DFT results

[DFT (r2SCAN)] Ga3Pd4Sc (space group R-3m): ratio of absorption cross-section to particle volume for a small sphere suspended in water at wavelengths of 400 to 700 nm = 21 μm²/μm³, ratio of absorption cross-section to particle volume for a small sphere suspended in water at wavelengths of 700 to 1350 nm = 7.3 μm²/μm³
[DFT (r2SCAN)] Ga2ZnBa3 (space group Cmmm): ratio of absorption cross-section to particle volume for a small sphere suspended in water at wavelengths of 400 to 700 nm = 34 μm²/μm³, ratio of absorption cross-section to particle volume for a small sphere suspended in water at wavelengths of 700 to 1350 nm = 6.0 μm²/μm³
[DFT (r2SCAN)] CuRuLa4 (space group C2/c): ratio of absorption cross-section to particle volume for a small sphere suspended in water at wavelengths of 400 to 700 nm = 17 μm²/μm³, ratio of absorption cross-section to particle volume for a small sphere suspended in water at wavelengths of 700 to 1350 nm = 6.4 μm²/μm³
[r2SCAN+rVV10] Au4Sr3Sb4 (space group Immm): ratio of absorption cross-section to particle volume for a small sphere suspended in water at wavelengths of 400 to 700 nm = 16 μm²/μm³, ratio of absorption cross-section to particle volume for a small sphere suspended in water at wavelengths of 700 to 1350 nm = 8.8 μm²/μm³